YOF (yttrium oxyfluoride) [P21/c] was studied in r2SCAN meta-GGA, where its hole Fröhlich polaron binding energy equals 358 meV and its Fröhlich polaron binding energy Ep (electron) equals 159 meV. Ba2Mg2As2O [C2/m] was studied in r2SCAN meta-GGA, where its low-frequency dielectric constant equals 21.7.